Simulation summary

At the r2SCAN level, the (201) Zr<sub>2</sub>N surface (space group P4<sub>2</sub>/mnm, #136) shows a surface energy of 2.34 J/m2.

At the r2SCAN level, La<sub>2</sub>GeS (space group R-3m, #166) shows an atomic volume of 28.6 A^3/atom.

According to r2SCAN, HfMoO5 (space group Pnma) has a shear modulus G of 28 GPa and an elastic modulus of 66 GPa.

At the r2SCAN level, CdGa2O4 (space group R-3m) shows an atomic volume of 11.9 A^3/atom.

According to r2SCAN, Rb<sub>12</sub>Zn<sub>17</sub>GeS<sub>24</sub> (space group C2, #5) has an atomic volume of 24.4 A^3/atom.

According to r²SCAN+rVV10, pyrite-type rhodium diselenide has a shear modulus G of 58 GPa and an elastic modulus of 151 GPa.

According to rev-vdW-DF2, Ta<sub>6</sub>PdBiSe (space group P4mm, #99) has a net magnetization of 0.00 μB/atom.

At the r²SCAN+rVV10 level, CaLa3Ga4 (space group Pmmn) shows a net magnetization of 0.00 μB/atom.

According to derived from HSE06, and from the study of self-trapping (r²SCAN, with the carrier's self-interaction removed), with any spin-orbit correction, TlAc<sub>3</sub>O<sub>6</sub> (space group R-3, #148) has a theoretical energy gap, corrected for any spin-orbit coupling, minus the depth of the self-trapped electron state below the CBM of 1.11 eV.

According to r2SCAN, Rb2CdO2 (space group P2/c) has an enthalpy of formation of -1.19 eV/atom.

According to r2SCAN, the (01-12) Sc<sub>3</sub>Fe<sub>5</sub>Co surface (space group P-3m1, #164) has a surface energy of 2.19 J/m2.

According to HSE06, BiSi3Te6 (space group C2/m) has a theoretical E<sub>g</sub> (direct) of 1.47 eV and a theoretical E<sub>gap</sub> with SO coupling of 0.69 eV.

According to r²SCAN+U, LaMoO<sub>4</sub> (space group P2<sub>1</sub>/c, #14) has an atomic volume of 13.5 A^3/atom.

At the r2SCAN level, LaEuNi<sub>4</sub> (space group F-43m, #216) shows an atomic volume of 15.9 A^3/atom.

At the r2SCAN level, BiSc<sub>2</sub>ZrS<sub>2</sub> (space group P-3m1, #164) shows an atomic volume of 20.4 A^3/atom.

According to HSE06, C-type lanthanum oxide has a theoretical E<sub>g</sub> (direct) of 5.09 eV and a theoretical E<sub>gap</sub> with SO coupling of 4.91 eV. As measured, La2O3 (C-form, Ia-3) has an optical gap of 5.6 eV (film, onset of strong absorption, UV absorption edge).

At the r²SCAN+rVV10 level, Ni<sub>2</sub>Mn<sub>2</sub>Th<sub>5</sub>N<sub>9</sub> (space group I4/mmm, #139) shows an enthalpy of formation of -1.27 eV/atom.

At the r2SCAN level, Cs<sub>3</sub>Sc<sub>7</sub>Zr<sub>3</sub>S<sub>15</sub> (space group Cm, #8) shows an enthalpy of formation of -2.02 eV/atom.

At the HSE06 level, AgTeO<sub>3</sub> (space group P2<sub>1</sub>/c, #14) shows a theoretical E<sub>g</sub> (direct) of 3.19 eV.

According to r²SCAN+rVV10, Li<sub>2</sub>Mg<sub>22</sub>N<sub>7</sub>F<sub>25</sub> (space group P4/mmm, #123) has a mass per unit volume of 3.17 g/cm^3, an energy above the convex hull of competing phases of 39 meV atom⁻¹ and a cohesive energy per atom of 4.66 eV/atom.

At the r2SCAN level, Co8Se3S13 (space group Pm) shows a shear modulus G of 58 GPa and an elastic modulus of 150 GPa.

At the r2SCAN level, PtGe<sub>3</sub>O<sub>8</sub> (space group C2/c, #15) shows a shear modulus G of 142 GPa and an elastic modulus of 359 GPa.

At the r²SCAN+rVV10 level, Li<sub>2</sub>PbZnS<sub>4</sub> (space group I-4, #82) shows an atomic volume of 21.6 A^3/atom.

At the r2SCAN level, Sr<sub>3</sub>Mn<sub>2</sub>TiO<sub>9</sub> (space group P-3m1, #164) shows a shear modulus G of 127 GPa and an elastic modulus of 311 GPa.

According to r2SCAN, the (01-12) Ga<sub>2</sub>(CN<sub>2</sub>)<sub>3</sub> surface (space group R-3c, #167) has an ionization potential (IP) of 6.72 eV.

According to r²SCAN+rVV10, silica (space group P2/c, #13) has a mass per unit volume of 2.30 g/cm^3, an energy above the convex hull of competing phases of 26 meV atom⁻¹ and a cohesive energy per atom of 6.53 eV/atom. In experiments on SiO2 (amorphous, fused quartz glass), the density is 2.2 g/cm³ (293 K). In experiments on SiO2 (α), the cohesive energy is 1851 kJ/mol (0 K, from formation enthalpies).

According to an optimally tuned hybrid with spin-orbit coupling, aluminum antimonate (space group P-42<sub>1</sub>m, #113) has a theoretical electronic band gap of 4.89 eV.

At the HSE06 level, Zr<sub>2</sub>NbO<sub>2</sub>N<sub>3</sub> (space group Cmcm, #63) shows a theoretical E<sub>g</sub> (direct) of 3.70 eV and a mass per unit volume of 5.28 g/cm^3.

At the r²SCAN+rVV10 level, Pt2MoP7F24 (space group R3m) shows a theoretical electronic band gap of 1.08 eV.

At the r2SCAN level, Ni<sub>2</sub>GaGeSi<sub>2</sub> (space group R3m, #160) shows an enthalpy of formation of -0.28 eV/atom.

According to r2SCAN, the (101) Nb<sub>6</sub>O surface (space group Fddd, #70) has a surface energy of 2.45 J/m2.

According to r2SCAN, the (10-11) Sc<sub>2</sub>Co<sub>3</sub>Ga surface (space group P6<sub>3</sub>/mmc, #194) has a surface energy of 1.95 J/m2.